{"compound": "quartz (silica)", "space_group": "P3_221", "system": "complex of interstitial oxygen and germanium on the silicon site, charge -1, spin 1/2, about C1 symmetry, nucleus: O with 1 Si at 1.70 Å and 1 Ge at 1.91 Å, part of the defect and with the most spin", "method": "r²SCAN on HSE06 geometries", "oxygen-17 quadrupole coupling constant (QCC) [MHz]": -7.45, "net spin within the atom's Voronoi cell [electrons]": 0.533}